First-principles data

| Compound | Case | Method | Remark | log10 uptake rate on Mo(110) minus log10 uptake rate on SiO2 at 150 °C | log10 uptake rate on Mo(110) minus log10 uptake rate on SiO2 at 250 °C |
|---|---|---|---|---|---|
| clean (110) surface of molybdenum in comparison with amorphous SiO2 bearing 4.1 OH per square nanometer | initial uptake of trimethylindium after the inhibitor (dimethylamino)trimethylsilane (100 Pa; a full layer wherever it stays), precursor at 10 Pa | transition-state theory on optB88-vdW//r2SCAN+rVV10 (no better than guessing on published processes) | r2SCAN+rVV10 missed its lab check on sticking probabilities; first steps on ideal surfaces, not a film's selectivity; one patch of a glass that a learned potential made; the slab has a lower form; this approach missed its lab check on selectivity; uptake on Mo(110) is rough; uptake on SiO2 may be too high | 5.1 | 4.4 |